First-principles data

gaseous BClBr⁺, singlet, cation of: bromochloroboron / ωB97X-D3(BJ) / zero-point vibrational energy 0.153 eV
otherwise hydrogen-terminated Si(001) 2x1 surface with rebonded SB-type steps, reaction SiF4(g) → SiF3* + F* (dissociative adsorption) at two neighbouring rebonded atoms at a step's foot (bare Si and bare Si), surface cell area 4.73 nm² / HSE06-D3(BJ)//r²SCAN+rVV10 (remark: not checked against measurements) / E$_{ads}$ before reaction (negative = bound) 0.06 eV / reaction energy relative to the separated reactants -2.20 eV
BAs (space group F-43m), antiphase boundary on (110), after sliding sideways from the ideal structure, with 2×10²⁰ free electrons per cm³ / r²SCAN (remark: not checked against measurements) / planar fault energy 289 mJ/m²
Ir(111) with a quarter monolayer of O adsorbed at fcc hollows in a (2×2) pattern, intact adsorbed Br2, 0.98 nm⁻² coverage / r²SCAN on r²SCAN+rVV10 geometries (remark: at best metastable, as a reacted form is lower) / WF after adsorption 6.02 eV
InGaZnO$_{4}$ quenched into the amorphous state at 270 K ps⁻¹, In atom (neighbours O at 2.06, 2.09, 2.09, 2.18 and 2.51 Å; nearest metal Zn at 3.03 Å; 3.67 Å from the defect) at an O vacancy (charge +1; the missing O was bonded to 1 In and 2 Ga; nearest metals Ga at 1.5 Å, Ga at 1.7 Å, In at 2.4 Å, In at 3.4 Å and In at 3.7 Å) / LAK on r²SCAN geometries (remark: a learned potential made the glass; this form is never the stable one in HSE06) / atomic s spin population ρ$_{s}$ in the PAW sphere 0.001 electrons / p-projected spin density integrated over the atomic PAW sphere 0.000 electrons / n$_{d}$↑ − n$_{d}$↓ in the atom's PAW sphere 0.000 electrons
gaseous RuCl4, name: ruthenium tetrachloride / ωB97X-D3(BJ) (remark: a ground state's spin is unsure) / zero-point vibrational energy 0.141 eV / lowest harmonic frequency 95 cm-1 / highest normal-mode frequency (harmonic) 455 cm-1
aqueous conversion of [Ni(C3H4N2)(OH)(H2O)4]⁺ (octahedral, triplet, ligand bound by 1 ring N, protonated at ring N) to [Ni(C3H4N2)(OH)(H2O)3]⁺ (square pyramidal, triplet, ligand bound by 1 ring N, protonated at ring N), balanced by liquid water; ligand, in any protonation state: pyrazole / r²SCAN-D4/SMD//B3LYP-D4 with no outer waters (remark: not checked against measurements) / standard-state Gibbs free energy change (25 °C) 20.6 kJ/mol
Cu (space group Fm$\bar{3}$m, no. 225), freestanding 1.14-nm-thick (110)-oriented thin film, 9-layer slab / r²SCAN (remark: not checked against measurements) / energy per atom relative to the bulk crystal at 0 K 0.224 eV/atom / excess energy normalized by the nominal surface area at 0 K 1.79 J/m^2
(211) IrAl surface (space group Pm$\bar{3}$m, no. 221) / rev-vdW-DF2 (remark: not checked against measurements) / electron work function 4.80 eV
gaseous Pd(thd)2, thd: 2,2,6,6-tetramethyl-3,5-heptanedionato / ωB97M-V//PBE0-D3(BJ) / multiplicity of the most stable spin state 1
the reaction CHOH* → HCO* + H* on Al-terminated θ-CuAl2(001) / r²SCAN+rVV10//rev-vdW-DF2 (remark: not checked against measurements) / reaction energy with each species adsorbed separately -0.23 eV
gaseous SeH(tBu), name: (tert-butyl)hydridoselenium / ωB97M-V//ωB97X-D3(BJ) / contribution of selenium 4p atomic orbitals to the molecular orbital that loses an electron on vertical ionization 95 % / r$_{rms}$ (ionized orbital, vertical ionization) 1.5 Å